Compound  Symmetry  Case  Method  Remark  Result
tetragonal MnRbP  P4/nmm, No. 129  neutral vacancy on the P sublattice (V_P), 24-atom cell  DFT-LDA  doubtful: the run may have ended in a false, metastable or unconverged electronic or spin state  DOS within ~0.4 eV of E_F 0.748 states/eV per atom; spin polarization ratio near the Fermi energy -35.76 %; total spin magnetic moment of the cell 16.42 Bohr magnetons; maximum site-projected spin moment 2.774 Bohr magnetons
orthorhombic MoTi3Si4  Cmc21, No. 36  Ge at the Si position (Ge_Si) (site 3 of 3), 12.5% Ge  DFT-LDA  -  DOS within ~0.4 eV of E_F 0.605 states/eV per atom